transition-state theory on rev-vdW-DF2//r²SCAN+rVV10 gives the reaction acetone → C3H5O* + H* (by C-H scission, with the H going to the surface's N) on bare TiN(100) surface (at a gas pressure of 10 Pa, in a 1.16 nm² simulation cell) (remark: this method missed its lab check on sticking probabilities; its electronic state is in doubt; with estimated vibrations) a log10(k/s⁻¹) from the adsorbed state at 250 °C of 6.2.

rev-vdW-DF2//r²SCAN+rVV10 predicts that O2 on amorphous SiO2 bearing 4.1 nm⁻² F (molecular adsorption, coverage 0.69 nm⁻²) (remark: not checked against measurements; one small patch, and a learned potential made the glass; the surface is metastable, as it has a lower form) has a binding energy to the surface (negative if bound) of -0.16 eV.

BEEF-vdW on rescaled rev-vdW-DF2 geometries gives a single Sb dopant replacing a host atom 3.9 Å under the Pd(100) surface (remark: the same calculation in rev-vdW-DF2 missed its lab check on pure metals) a substitutional impurity formation energy (μ_Sb set by gaseous SbH3 minus 3/2 H2, μ_Pd by bulk solid Pd) of -3.37 eV.

PBEsol ΔSCF on r²SCAN+rVV10 geometries predicts that a surface Mo atom (bonded to 10 Mo, and to Xe of the adsorbate; level with the adsorbate-free surface's top heavy atom) beside reacted XeF2 (split into Xe (on Mo) and 2 × F (on Mo)) on Mo(110) (clean surface) (at a coverage of 0.89/nm²) (remark: its lab check passed, but had no case like this; other products may be lower) has a Mo 3d5/2 BE (vs. EF, one-point calibration to experiment) of 227.63 eV and a Mo 3d5/2 BE shift from the substrate signal of -0.27 eV.